r2SCAN+rVV10 gives an N atom (in C9H24HfN3; bonded to 2 C and Hf, and to Si of the surface) of the adsorbed product of the step Hf(NEtMe)4 → Hf(NEtMe)3* + NEtMe* on bare Si(100), with buckled dimers (p(2×2)) (coverage 0.85 per nm²) (remark: the product may have lower forms) a minimum N–C bond length of 1.48 angstrom, a longest N–C bond length of 1.49 angstrom, a N-Hf bond distance of 2.25 angstrom, a distance from adsorbate N to the bonded surface Si atom of 1.87 angstrom and a vertical position with respect to the top non-H surface atom prior to adsorption of 1.3 angstrom.
r2SCAN+rVV10 gives an N atom (bonded to 2 C and Hf, and to Ga of the surface) of intact adsorbed Hf(NMe2)4 on bare amorphous InGaZnO4 (coverage 0.86 per nm²) (remark: one small patch, and a learned potential made the glass; partly dissociated, with a bond stretched by over 18%) a minimum N–C bond length of 1.47 angstrom, a longest N–C bond length of 1.48 angstrom, a N-Hf bond distance of 2.29 angstrom, a distance from adsorbate N to the bonded surface Ga atom of 2.05 angstrom and a vertical position with respect to the top non-H surface atom prior to adsorption of 0.0 angstrom.
r2SCAN+rVV10 predicts that an N atom (bonded to 3 C, and to Hf of the surface) of intact adsorbed NMe3 on hydroxylated monoclinic HfO2(-111) surface (2.3 terminal OH/nm², 2.3 bridging OH/nm²) (coverage = 0.76/nm2) has a minimum N–C bond length of 1.47 angstrom, a longest N–C bond length of 1.48 angstrom, a distance from adsorbate N to the bonded surface Hf atom of 2.50 angstrom and a vertical position with respect to the top non-H surface atom prior to adsorption of 0.7 angstrom.
r2SCAN+rVV10 gives an N atom (in C8H24N4Ta; bonded to 2 C and Ta, and to Ru of the surface; one of 3 alike) of the adsorbed product of the step Ta(NMe2)5 → Ta(NMe2)4* + NMe2* on clean (0001) surface of ruthenium (coverage = 0.99/nm2) (remark: the product may have lower forms) a minimum N–C bond length of 1.46 angstrom, a longest N–C bond length of 1.47 angstrom, a N-Ta bond distance of 2.11 angstrom, a distance from adsorbate N to the bonded surface Ru atom of 2.20 angstrom and a vertical position with respect to the top non-H surface atom prior to adsorption of 2.4 angstrom.
r2SCAN+rVV10 predicts that an N atom (in C6H20AlN3; bonded to 2 C and Al) of reacted Al(NMe2)3 (turned into C6H20AlN3 (with H2 from the slab, on O)) on amorphous SiO2 surface at a coverage of 4.1 OH per nm² (coverage = 0.69/nm2) (remark: one small patch, and a learned potential made the glass; the surface is metastable, as it has a lower form; other products may be lower) has a minimum N–C bond length of 1.44 angstrom, a longest N–C bond length of 1.45 angstrom, a N-Al bond distance of 1.78 angstrom and a vertical position with respect to the top non-H surface atom prior to adsorption of 1.8 angstrom.
r2SCAN+rVV10 gives an N atom (in C6H18N3Si; bonded to 2 C and Si, and to Si of the surface; one of 2 alike) of reacted SiH(NMe2)3 (split into C6H18N3Si (on Co and Si) and H (on Co)) on CoSi2(111) (bare, Si-Co-Si termination) (coverage = 0.91/nm2) (remark: other products may be lower) a minimum N–C bond length of 1.48 angstrom, a longest N–C bond length of 1.49 angstrom, a N-Si bond distance of 1.92 angstrom, a distance from adsorbate N to the bonded surface Si atom of 2.01 angstrom and a vertical position with respect to the top non-H surface atom prior to adsorption of 2.1 angstrom.
r2SCAN+rVV10 gives an N atom (in C2H6N; bonded to 2 C, and to Al of the surface) of the adsorbed product of the step SiMe3(NMe2) → SiMe3* + NMe2* on pristine α-Al2O3(0001) (coverage = 0.73/nm2) (remark: the product may have lower forms) a minimum N–C bond length of 1.44 angstrom, a longest N–C bond length of 1.45 angstrom, a distance from adsorbate N to the bonded surface Al atom of 1.82 angstrom and a vertical position with respect to the top non-H surface atom prior to adsorption of 2.3 angstrom.